First-principles data

a free-standing (-111) film of 6 cation layers cut from monoclinic (P21/c) Hf0.5Zr0.5O2, Hf and Zr in alternate planes, bare, doped with 2 Sc for Hf and 1 O vacancy per 44 Å² cell, dopants in the second cation layer | r2SCAN on r2SCAN+rVV10 geometries (remark: not checked against measurements; includes a move of the O vacancy to the surface) | ΔE<sub>sol</sub> for host + bixbyite Sc<sub>2</sub>O<sub>3</sub> → Sc-doped host + monoclinic HfO<sub>2</sub>: 0.439 eV per Sc | Δ(E<sub>vac</sub>,near − E<sub>vac</sub>,far) on doping (faces near to and far from the dopants): -0.67 eV
M-phase (P21/c) HfO<sub>2</sub> (001) film with 6 layers of metal ions and vacuum on both sides, p(2×1), clean surfaces, 2 substitutional Sc at Hf sites with 1 O vacancy per 53 Å² cell, dopants in the middle of the film | one-shot HSE06 on r2SCAN+rVV10 orbitals and geometries (remark: not checked against measurements) | ΔE<sub>sol</sub> for host + bixbyite Sc<sub>2</sub>O<sub>3</sub> → Sc-doped host + monoclinic HfO<sub>2</sub>: 0.760 eV per Sc